DFT results

Cs<sub>2</sub>KCu<sub>44</sub>Ag<sub>6</sub> intermetallic (space group P3, no. 143); r2SCAN meta-GGA; formation energy: 0.04 eV/atom
sodium lead nickel telluride (NaPbNi<sub>2</sub>Te<sub>2</sub>) (space group P6<sub>3</sub>/mmc, no. 194); r2SCAN meta-GGA; formation energy: -0.37 eV/atom
HfNb3Mn4Fe2Si2 (space group Cm); r2SCAN meta-GGA; formation energy: -0.36 eV/atom
barium beryllium tantalum oxide (Ba<sub>5</sub>BeTa<sub>24</sub>O<sub>66</sub>) (space group C2, no. 5); r2SCAN meta-GGA; formation energy: -3.15 eV/atom
KB4CN3 (space group Cmcm); r2SCAN meta-GGA; formation energy: -1.01 eV/atom
PtTe3 (space group P-3m1); r2SCAN+rVV10; formation energy: -0.27 eV/atom
In16Mo8O47Se (space group Pm); r2SCANh; formation energy: -1.81 eV/atom
Ni<sub>2</sub>CuZn intermetallic (space group Pmma, no. 51); r2SCAN meta-GGA; formation energy: -0.10 eV/atom
Zr4VMoC2N2 (space group Pmma); r2SCAN meta-GGA; formation energy: -1.21 eV/atom
Fe8Co16Sn7B (space group Fm-3m); r2SCAN meta-GGA; formation energy: -0.01 eV/atom
sodium palladium sulfide (Na<sub>2</sub>PdS) (space group Cmcm, no. 63); HSE06 hybrid DFT; formation energy: -0.88 eV/atom
Ta4ReC4 (space group I4/m); r2SCAN meta-GGA; formation energy: -0.54 eV/atom